BN (space group F-43m), Al on B's site next to a vacancy of B, in the lowest form on its migration path; r²SCAN (remark: a rival form or path lies close; not checked against measurements); relaxation volume at charge -3, Fermi level at the top of the valence band 11.9 Å³; relaxation volume for q = -3, E_F at the CBM 10.3 Å³
wurtzite gallium mononitride, K incorporated on the Ga sublattice, minimum-energy configuration at every charge state; r²SCAN (remark: not checked against measurements); relaxation volume at charge -1, Fermi level at the top of the valence band 14.8 Å³; relaxation volume for q = -1, E_F at the CBM 9.1 Å³; biaxial strain coefficient of the formation energy ((001) plane, tensile strain positive) in charge state -1, Fermi energy at the valence-band maximum -279 meV/%; strain derivative of the defect formation energy for uniaxial stress along [100] (tensile strain positive), charge state -1, E_F at the VBM, minimum over defect orientations -99 meV/%; maximum strain derivative of the defect formation energy over orientations, uniaxial tension along [100], charge state -1, Fermi level at the VBM -84 meV/%